Computed values

* MnTiI6 (space group R3, No. 146): PBE net magnetic moment 0.62 μB/atom